DFT results

compound & case & method & remark & distance from Ta to its nearest bonded Cl neighbour [Å] & longest Ta–Cl bond [Å] & bond length between adsorbate Ta and surface O [Å] & height above the topmost non-hydrogen atom of the adsorbate-free surface [Å] \\
\hline
O-covered Mo(110) (0.50 ML, threefold sites, 2×1) & Ta atom (bonded to 5 Cl, and to O of the surface) of intact adsorbed TaCl5, θ = 0.89 nm⁻² & r²SCAN+rVV10 & at best metastable, as a reacted form is lower & 2.25 & 2.67 & 1.96 & 2.2 \\